Q: What does PBEsol give for the (100) face of MnFeB₂ (#31) (7.4 Å film)?
A: The computed VBM–CBM gap is 0.00 eV.

Task: estimate the PBEsol result for Hf2ZrTiNb2N6 (C2).
Answer: computed VBM–CBM gap 0.00 eV